## Fe2NdBaO5 in #51
r2SCAN+U and PBEsol+U results
clamped-ion dielectric permittivity ε(∞): 5.98
ionic contribution to the dielectric constant: 21.8
refr. index: 2.44
birefringence: 0.140
reflectivity below the band gap: 0.176
electronic contribution to the polarizability: 18.2 Å³ per formula unit

## MgRu2O6 in P42/mnm
PBEsol+U results
clamped-ion dielectric permittivity ε(∞): 15.0
ionic contribution to the dielectric constant: 12.3
refr. index: 3.87
birefringence: 0.302
reflectivity below the band gap: 0.347
electronic contribution to the polarizability: 18.7 Å³ per formula unit

## MoLaO4 in #88
r2SCAN+U and HSE06 results
clamped-ion dielectric permittivity ε(∞): 4.44
ionic contribution to the dielectric constant: 17.3
refr. index: 2.11
birefringence: 0.028
reflectivity below the band gap: 0.127
electronic contribution to the polarizability: 10.9 Å³ per formula unit

## Sm2O2Te in #139
DFT-r2SCAN results
clamped-ion dielectric permittivity ε(∞): 6.30
ionic contribution to the dielectric constant: 14.3
refr. index: 2.51
birefringence: 0.265
reflectivity below the band gap: 0.185
electronic contribution to the polarizability: 15.6 Å³ per formula unit